{"formula": "4H-SiC", "sg": "P6_3mc, #186", "case": "N_i-N_C pair, 4H polytype, charge +1, Cs symmetry, atom: the defect's N nearest to C, with 1 C and 2 Si as neighbours", "xc": "r2SCAN", "highest single-atom vibrational wavenumber with all other atoms frozen [cm⁻¹]": 968, "ν̃_E (intermediate-stiffness axis, all other atoms fixed) [cm⁻¹]": 961, "lowest principal Einstein frequency of the atom with the rest of the lattice held fixed [cm⁻¹]": 339}